Calculated properties

At the PBEsol ΔSCF on r²SCAN+rVV10 geometries level, a surface Co atom (bonded to 7 Si, and to Ga of the adsorbate; 0.6 Å below the adsorbate-free surface's top heavy atom) beside reacted GaEt3 (split into C4H10Ga (on Co and Si) and C2H5 (on Si)) on bare CoSi2(111) slab whose topmost trilayer is Si–Co–Si (surface coverage 0.91 nm⁻²) (remark: its lab check passed, but had no case like this; other products may be lower) shows a Co 2p3/2 core-level shift with respect to the substrate line of -0.21 eV.
At the r²SCAN ΔSCF on r²SCAN+rVV10 geometries level, a surface Co atom (bonded to H and 9 Co; level with the adsorbate-free surface's top heavy atom; one of 3 alike) beside reacted SiH2I2 (split into SiH (on Co), H (on Co) and 2 × I (on Co)) on bare (0001)-oriented cobalt surface (surface coverage 1.19 nm⁻²) (remark: its lab check passed, but had no case like this; other products may be lower; about the mean of a spin-split line) shows a Co 2p3/2 core-level shift with respect to the substrate line of -0.05 eV, a Co 2p3/2 initial-state shift vs. the substrate line of -0.03 eV and a final-state relaxation term in BE(Co 2p3/2) − BE(substrate Co 2p3/2) of -0.02 eV.
According to PBEsol ΔSCF on r²SCAN+rVV10 geometries, a Co atom (in C10H8Co; bonded to 10 C, and to Ru of the surface) of reacted CoCp2 (split into C10H8Co (on Ru) and 2 × H (on Ru)) on clean RuAl(110) (surface coverage 1.00 nm⁻²) (remark: not checked against measurements; other products may be lower; less sure for a transition metal in a compound) has a core-level Co 2p3/2 binding-energy shift (relative to Co bonded to 7 C in gaseous CoCp(CO)2, after adding the adsorbate-free surface's work function) of -2.34 eV.
At the HSE06 ΔSCF on r²SCAN+rVV10 geometries level, a Co atom (bonded to 5 C and Co; one of 2 alike) of gaseous dicobalt octacarbonyl (Co2(CO)8) (one molecule in free space) (remark: less sure for a transition metal in a compound) shows a core-level Co 2p3/2 binding-energy shift (relative to Co bonded to 7 C in gaseous CoCp(CO)2) of 0.60 eV.